Calculated properties

formula	symmetry	system	functional	remark	result	lab value
Ir4Tl4AlB	C2/m	-	PET-OMAD-S (machine-learned potential)	-	bulk modulus 137 GPa	-
SrCaPd2Ga2	P-3m1	in the SrCaAu2Ga2 lattice	HSE	-	density of states within about 0.2 eV of the Fermi level 0.523 states/eV per atom	-
CsNaHgF6	P312	-	r²SCAN	doubtful: two programs disagree under PBEsol	lowest optical phonon at the zone centre (negative if imaginary) -118.8 cm⁻¹	-
SiSn	P-6m2	under biaxial strain of +1% in the (0001) plane	GGA-PBEsol	-	calculated band gap 0.00 eV	-
CaFe2Si2	I4/mmm	[100] axis strained uniaxially by -1%	PBEsol+SOC	-	density of states within about 0.2 eV of the Fermi level 0.862 states/eV per atom; largest spin moment on one atom 1.486 μB; largest orbital moment on one atom, in size 0.044 μB	-
CaPt2GaSi	I4mm	-	LAK	-	formation energy -0.89 eV/atom	-
Ba3Ca	P-6m2	-	GGA-PBEsol	-	density of states within about 0.2 eV of the Fermi level 1.484 states/eV per atom; Drude plasma energy (mean over directions) 2.100 eV; Drude plasma energy (in the basal plane) 2.102 eV; Drude plasma energy (along c) 2.096 eV; resistivity times mean free path, ρλ (mean over directions) 29.59 10⁻¹⁶ Ω m²; resistivity times mean free path, ρλ (in the basal plane) 29.70 10⁻¹⁶ Ω m²	-
InAl2As3	P3m1	-	GGA-PBEsol	-	volume 24.6 Å³/atom	-
InSnSb2	Cmmm	in the AuSnSb2 lattice	DFT-LDA	doubtful	mean Fermi velocity 9.262 10⁵ m/s	-
MgCd2BeTe4	Pm	-	PET-MAD-S 1.6 (machine-learned potential)	-	lowest optical phonon at the zone centre (negative if imaginary) 29.55 cm⁻¹	-
HfZr2Pt3Ga3	Amm2	-	DFT-LDA	-	density of states within about 0.2 eV of the Fermi level 0.264 states/eV per atom	-
YGaCu2Te4	P2/m	-	GGA-PBEsol	-	lowest optical phonon at the zone centre (negative if imaginary) -54.20 cm⁻¹	-
WPd2Ag	P4/mmm	-	MACE-MPA-0 (machine-learned potential)	-	shear modulus (Hill average) 62.51 GPa; Young's modulus (Hill average) 165.8 GPa; elastic constant C11 286.1 GPa; elastic constant C12 100.9 GPa; elastic constant C13 115.0 GPa; elastic constant C33 208.5 GPa	-
LuIrSi3	I4mm	-	GGA-PBEsol	-	volume 16.4 Å³/atom	-
cubic aluminum arsenide	-	(110) in-plane biaxial strain of +1.5%, no out-of-plane cell relaxation	GW (G0W0@HSE06)	-	calculated smallest direct gap 3.016 eV	unstrained AlAs (F-43m): smallest direct gap 3.13 eV (Gamma-Gamma)
ScNiPdIn	F-43m	-	GGA-PBEsol	-	transverse speed of sound in a polycrystal 2.347 km/s; elastic Debye temperature 311.6 K	-
SbTe5	P2/m	under biaxial strain of +1% in the (001) plane	HSE	without LO-TO splitting	highest zone-center phonon 155 cm-1	-
Ca3Al2As4	C2/c	under biaxial strain of -1.2% in the (010) plane	HSE	-	calculated smallest direct gap 1.668 eV; energy relative to the unstrained cell 2.536 meV/atom; mean in-plane stress, positive in tension -1.435 GPa	-
La2ZnGa3Al4	P-4m2	-	AM05	-	formation energy -0.46 eV/atom	-
Ca2AlNbO6	I4/m	-	r²SCAN	without LO-TO splitting	highest zone-center phonon 859 cm-1	-
Al5AsSb4	I-4	-	HSE	-	calculated smallest direct gap 2.213 eV	-
Sn2CSi5	Cmm2	-	r²SCAN	-	volume 20.4 Å³/atom	-
B1 aluminum phosphide	-	-	r²SCAN	-	formation energy -0.38 eV/atom	AlP (zinc blende, F-43m): formation enthalpy -167 kJ/mol (298 K)
Zr4CN	I-4m2	-	PET-OMAD-S (machine-learned potential)	-	shear modulus (Hill average) 86.28 GPa; Young's modulus (Hill average) 218.0 GPa; elastic constant C11 317.8 GPa; elastic constant C12 81.83 GPa; elastic constant C13 83.02 GPa; elastic constant C33 255.5 GPa	-
In4GaP5	I-4	[100] axis strained uniaxially by -4.5%	r2SCAN+D3(BJ)-ATM	-	volume 23.9 Å³/atom	-
AlB2N3	P3m1	at p = 5 GPa	r²SCAN	without LO-TO splitting	highest zone-center phonon 1192 cm-1	-
Ba2ZrTiN4	P4mm	-	GGA-PBEsol	doubtful	static dielectric constant 34.0	-
PbO (lead(II) oxide)	Imm2	under biaxial strain of +1.6% in the (001) plane	TPSS	-	calculated band gap 1.09 eV	unstrained PbO (phase not stated): band gap 2.8 eV
BaSrLaRuO6	R3	+3% strain along the [11-20] axis, no transverse cell relaxation	HSE	not the ground state	lowest optical phonon at the zone centre (negative if imaginary) 88.05 cm⁻¹	-
LiAgIn2Te4	I-4	-	MS2	doubtful: it includes the strain energy of another functional's geometry	formation energy -0.44 eV/atom	-
CsRb2Na3Bi2	R-3m	-	MACE-MPA-0 (machine-learned potential)	-	shear modulus (Hill average) 5.22 GPa; Young's modulus (Hill average) 13.68 GPa; elastic constant C11 17.99 GPa; elastic constant C12 6.39 GPa; elastic constant C13 9.04 GPa; elastic constant C33 26.30 GPa	-
fluorite-type platinum dialuminide	Fm-3m	[001]–[110] shear strain: +3.38%	vdW-DF-cx	-	lowest optical phonon at the zone centre (negative if imaginary) 232.8 cm⁻¹	-